{"compound": "Mg₂Ag₅Sn₂", "space_group": "Amm2, orthorhombic", "system": "119Sn Mössbauer spectrum", "method": "r²SCAN", "mean IS (vs. CaSnO₃ or SnO₂) [mm/s]": 2.21}
{"compound": "Sr₆Ag₅Zn", "space_group": "Cmmm, orthorhombic", "method": "r²SCAN", "remark": "metallic, and in good metals electrons carry most of the heat", "Pugh's ratio B/G": 2.04, "vl [km/s]": 3.11, "transverse elastic wave velocity vt [km/s]": 1.69, "average elastic wave velocity vm [km/s]": 1.89, "Debye temperature [K]": 182, "minimum lattice thermal conductivity κ_min [W/(m K)]": 0.38}
{"compound": "Ba3ZrV2O9", "space_group": "C2", "method": "r²SCAN+U", "O 2p orbital occupancy per atom": 5.1, "centre of gravity of the occupied O 2p states with respect to the top of the valence band [eV]": -3.14}
{"compound": "C10H10F2N6O6", "space_group": "P21/c", "method": "r²SCAN+rVV10", "main component Vzz of the EFG tensor at F [×10²¹ V/m²]": 28.9, "(Vxx − Vyy)/Vzz at the F site": 0.09}